* Mg3GaN3 (C2/m): r²SCAN heat of formation -0.83 eV/atom
* Pd2HfO6 (Pc): r²SCAN heat of formation -1.52 eV/atom